amorphous InGaZnO4, Zn atom (bonded to 5 O; 3.42 Å from the defect) at interstitial H (charge -1; as H on metal; nearest metals Zn at 1.7 Å, Zn at 1.7 Å, Ga at 2.8 Å, Zn at 3.4 Å and Ga at 3.5 Å)
functional: HSE06 on r2SCAN geometries
remark: such values missed their lab check; a learned potential made the glass; usually not the lowest form at this charge; includes a lasting rearrangement of the glass
quadrupole coupling C_Q of ⁶⁷Zn: -25.6 MHz

gas-phase reaction Sc(dmamp)3 → Sc(dmamp)2 + dmamp, dmamp: 1-dimethylamino-2-methyl-2-propoxo
functional: a collision-limit estimate on r2SCAN-D4//PBE0-D3(BJ)
remark: not checked against measurements; the functionals disagree widely
log10 of an upper bound on the high-pressure rate constant in s⁻¹ (200 °C): -30.7
log10 of an upper bound on the high-pressure rate constant in s⁻¹ (300 °C): -21.4
log10 of an upper bound on the high-pressure rate constant in s⁻¹ (400 °C): -14.9

Zn(C₂H₅)F adsorbed on the Rh(111) surface
functional: RPBE//rev-vdW-DF2
remark: the same calculation in rev-vdW-DF2 missed its lab check; some starts fell apart, so it may be short-lived
adsorption energy (negative if bound): -0.32 eV
formation energy (against Zn(s), CH4(g), HF(g) and H2(g)): 1.34 eV

gaseous WF5(NEt2), name: (diethylamido)pentafluorotungsten
functional: binary-encounter-Bethe (BEB) theory on Hartree-Fock orbitals with an ωB97M-V threshold
remark: not checked against measurements; Hartree-Fock's electronic state may differ from DFT's
electron-impact ionization rate coefficient (Maxwellian electrons, kT = 2 eV): 1.4e-16 m³/s
electron-impact ionization rate coefficient (Maxwellian electrons, kT = 3 eV): 1.4e-15 m³/s
electron-impact ionization rate coefficient (Maxwellian electrons, kT = 5 eV): 1.2e-14 m³/s
electron-impact ionization rate coefficient (Maxwellian electrons, kT = 10 eV): 8.9e-14 m³/s

P42/nmc tetragonal ZrO₂:(Gd,F), Gd on 3.12% of cation sites, F on 1.56% of anion sites, stress-free, Zr₃₁GdO₆₃F SQS supercell, one configuration
functional: DFT-PBEsol
remark: not checked against measurements
shortest edge of the pseudocubic cell: 5.082 Å
middle edge of the pseudocubic cell: 5.082 Å
longest edge of the pseudocubic cell: 5.190 Å

SF6 adsorbed on bare C54-TiSi2(001), coverage 0.64 per nm², reacted: split into SF3 (on Si) and 3 × F (on Ti), 3 S-F bonds opened
functional: r2SCAN+rVV10
remark: the thin slab distorts; the surface is metastable, as it has a lower form
net Bader charge on the adsorbate's original atoms: -2.18 e
work function change on adsorption: 1.24 eV

the gas-phase ligand exchange MoOCl4 + SiH(CH3)3 → MoH(O)Cl3 + SiCl(CH3)3
functional: ωB97X-D3(BJ)
Mo-Cl distance (reacting bond in the first reactant): 2.27 Å
Mo-Cl Mayer bond order (reacting bond in the first reactant): 1.09
Hirshfeld charge on the Mo in the first reactant: 0.82 e
Si-H distance (reacting bond in the second reactant): 1.49 Å
Si-H Mayer bond order (reacting bond in the second reactant): 0.94
Hirshfeld charge on the Si in the second reactant: 0.36 e

vanadium trialuminide (Al₃V) (space group I4/mmm), v_{Al}, Al3Ti-type structure
functional: PBEsol + transition-state theory with r2SCAN vibrations
remark: the same calculation in r2SCAN missed its lab check on diffusion in compounds
log10 of the defect's own diffusion coefficient in cm²/s at 300 °C (along c): -10.9

gaseous SiCl(OH)2, name: chlorodihydroxosilicon
functional: ωB97X-D3(BJ)
Hirshfeld charge on the Si atom: 0.38 e
Hirshfeld charge on the Cl atom: -0.15 e
Hirshfeld charge on each hydroxo ligand: -0.11 e
Hirshfeld spin population on the Si atom: 0.69
Hirshfeld spin population on the Cl atom: 0.13
Hirshfeld spin population on each hydroxo ligand: 0.09

elemental silicon (Si) (space group Fd3̄m), ordered alloy with B on 1 of 32 Si sites, cell formula Si₃₁B, SG I4̄3m, charge 0, tensile axis [111], other σij = 0
functional: DFT (r2SCAN)
remark: past the peak, where the crystal may have given way
transverse strain (along [1-10], at 17.2% tensile strain): -1.6 %

wurtzite AlN doped with 33.3% In on the cation sites, (0001) film, biaxial strain ε = -3%, one quasi-random cation arrangement in an Al₃₂In₁₆N₄₈ cell
functional: DFT (r2SCAN)
remark: not checked against measurements
lattice constant a: 3.150 Å
lattice constant c: 5.328 Å

clean (001) surface of monoclinic HfO₂, ordered monolayer of the amine C10H6F17N (R-NH2 → RNH2*, R = 1H,1H,2H,2H-perfluorodecyl), packing density 3.79 molecules/nm², 1 per supercell
functional: rev-vdW-DF2
remark: not checked against measurements
reaction energy per molecule (from the uncoated surface and the gas, negative if favourable): -2.18 eV
reaction energy per area (from the uncoated surface and the gas, negative if favourable): -8.3 eV/nm²